Computed values

| Compound | Space group | Case | Theory | Remark | Result |
|---|---|---|---|---|---|
| BaAg2As2 | I4/mmm | - | TPSS | - | calculated Eg 0.00 eV |
| Ag1 La1 Ni4 | F-43m | - | OFR2 | - | electronic density of states near the Fermi level (within about 0.2 eV) 1.069 states/eV per atom |
| ScNb4 | C2/m | - | PBEsol | - | lowest zone-center optical phonon frequency (negative if imaginary) 72.29 cm-1 |
| HfTiSi | P4/nmm | - | LDA | - | volume per atom 16.8 Å³/atom |
| Cu2HgSiS2Se2 | Fmm2 | - | PBEsol | - | reciprocal of the direction-averaged inverse hole effective mass 0.401 m₀; VRH shear modulus G 26.64 GPa; Hill-averaged Young's modulus 71.47 GPa; Poisson's ratio from the Hill-averaged bulk and shear moduli 0.341; longitudinal sound speed in the polycrystalline material 4.342 km/s |
| Al4 As8 Ga3 In1 | R3m | - | HSE06 | - | heat of formation -0.53 eV per atom |
| FeBi2F8 | C2/m | - | r2SCAN+rVV10 | doubtful | reciprocal of the direction-averaged inverse hole effective mass 6.991 m₀ |
| C2 N4 Si1 | Pn-3m | +3% biaxial strain in the (001) plane | WC | - | volume per atom 21.4 Å³/atom |
| Cd1 Co1 Rh1 Ti1 | F-43m | - | PBEsol | - | electronic density of states near the Fermi level (within about 0.4 eV) 0.468 states/eV per atom |
| Ag2 Au1 Bi1 Sn1 | P3m1 | - | HSE06 | - | electronic density of states near the Fermi level (within about 0.2 eV) 0.388 states/eV per atom |
| CsRbCu2F6 | I422 | at 4 GPa | r2SCAN | - | crystal density 5.482 g/cm^3; volume change -9.091 % |
| In1 Pt2 U2 | P4/mbm | - | LDA | not the ground state | volume per atom 20.6 Å³/atom |
| C17H15NO4 | P1 | - | HSE06+D3(BJ) | doubtful: it includes the strain energy of another functional's geometry | heat of formation -0.12 eV per atom |
| Pt1 S2 Sn1 Te2 | Imm2 | - | r2SCAN | - | lattice constant a 7.663 Å; lattice parameter b 7.843 Å; c 10.65 Å; crystal density 6.569 g/cm^3; mean nearest-neighbour (NN) spacing 2.560 Å; minimum first-shell distance around Sn 2.597 Å |
| Ag1 Ge1 Rh2 | P4/mmm | P4/mmm order with 67% unlike pairs | HSE06 | doubtful: it includes the strain energy of another functional's geometry | energy relative to the Fm-3m ordering 87.77 meV per atom |
| Ba4SnBr10 | I4/m | - | r2SCAN | - | heat of formation -2.30 eV per atom |
| Ag2 Al1 Ga1 Mg12 | Cmmm | -0.5% biaxial strain in the (001) plane | PBEsol | - | volume per atom 20.4 Å³/atom |
| H1 K1 Se1 | P21/m | - | BEEF-vdW | doubtful: it relaxed to a cell whose proportions differ from the given one's by over 8% | incompressibility 12 GPa |
| MnNi2 | P21/m | - | PBEsol | - | transverse acoustic velocity vT in polycrystalline form 3.129 km/s; Debye temperature from elastic constants 471.4 K |
| Ge4 Pt1 | P3121 | - | SevenNet-0 (machine-learned potential) | - | single-crystal elastic constant C44 19.68 GPa; Poisson's ratio from the Hill-averaged bulk and shear moduli 0.418; longitudinal sound speed in the polycrystalline material 3.462 km/s; transverse acoustic velocity vT in polycrystalline form 1.301 km/s; Debye temperature from elastic constants 165.9 K |
| Hf1 O10 V2 W1 | P4 | at 10 GPa | PBEsol | - | strong-absorption edge at α = 10 × 10⁴ cm⁻¹ 3.120 eV; index of refraction n for 589 nm light 2.751; absorption index k at 589 nm 0.151; index of refraction n for 193 nm light 1.876 |
| Al1 In1 P1 Sb1 | P-4m2 | on the lattice of InGaPSb | PBEsol | - | mean nearest-neighbour (NN) spacing 2.535 Å; ⟨dNN⟩ (Al site, 4-fold coordination) 2.537 Å |
| ZrTi2N | Cmmm | - | PET-OMAD-S (machine-learned potential) | - | lowest zone-center optical phonon frequency (negative if imaginary) 160.3 cm-1 |
| SrPd2AsP3 | Imm2 | -1.6% biaxial strain in the (010) plane | r2SCAN+SOC | - | electronic density of states near the Fermi level (within about 0.2 eV) 0.149 states/eV per atom; strain energy 6.510 meV per atom; average of the two in-plane principal stresses (tension taken as positive) -3.355 GPa |